DFT results

Ge3 Si3 Sn1 in R3m was studied in r²SCAN, where its bulk modulus B equals 74 GPa.

The neutral Co vacancy (site 3 of 3) in Co9 Nb2 W1 in R3m (36-atom supercell, referenced to the pure elements) was studied in PET-OMat-S (machine-learned potential), where its E_form equals 1.90 eV.

Within optPBE-vdW, Ga replacing Zn in Sc4 Zn1 in I4/mmm (1 in every 5 substituted) is found to have an electronic DOS in a window of about ±0.4 eV centered on the Fermi energy of 1.485 states/eV per atom.

Pd replacing Au (next to 2 Au and 10 Cu) in Au3 Cu13 in Amm2 (1 in every 6 substituted) was studied in r²SCAN, where its energy of substitution equals -0.35 eV.

Ge replacing Te in Sb2 Se2 Te1 in R3m (1 in every 7 substituted) was studied in r2SCAN+D3(BJ), where its lattice parameter a equals 4.092 Å, its unit-cell parameter c equals 29.32 Å, its average distance from the dopant site to its 3 nearest neighbors equals 2.724 Å and its atomic volume change ΔΩ/Ω0 equals -1.838 %.

Within HSE06, a neutral Ag vacancy (next to 6 Ag, 1 Al and 7 Mg) in Mg3Ag4Al in R-3m (32-atom cell) is found to have an electronic DOS in a window of about ±0.4 eV centered on the Fermi energy of 0.245 states/eV per atom.

A substitutional Sc impurity in fcc cobalt (1 in every 27 substituted) was studied in GAM, where its electronic DOS in a window of about ±0.4 eV centered on the Fermi energy equals 1.118 states/eV per atom, its spin polarisation near the Fermi level equals -76.15 % and its largest local magnetic moment (spin contribution) equals 1.890 Bohr magnetons.

Within MS-B86bl, the neutral Te vacancy (next to 1 Pt and 2 V) in a sheet of Pt1 Te6 V2 (simulation box of 27 atoms) is found to have an E_vac − EF of 4.69 eV.

Ga substituting for Ge in Ca3Ru4Ge4 in I-43m (1 in 12) was studied in HSE06, where its energy of substitution equals 0.58 eV.

Hf replacing Rh in Rh1 Sn2 in I4/mcm (1 in every 8 substituted) was studied in HSE06, where its electronic DOS in a window of about ±0.4 eV centered on the Fermi energy equals 0.332 states/eV per atom.

Within WC, Cs1 H4 Pd1 Rb1 in P4̄n2 (remark: doubtful: it includes the strain energy of another functional's geometry) is found to have a formation energy of -0.31 eV/atom.

Within PBEsol, the (11-20) surface of PdAuCuSn2 in P3m1 (6.6 Å film) is found to have a surface energy σ of 0.85 J/m².